DFT results

r2SCAN+rVV10 predicts that 4H-SnSe2 in P63mc has an elastic tensor component C11 of 112 GPa, an elastic tensor component C12 of 30.3 GPa, an elastic tensor component C13 of 12.2 GPa, an elastic tensor component C33 of 28.1 GPa and an elastic tensor component C44 of 9.7 GPa.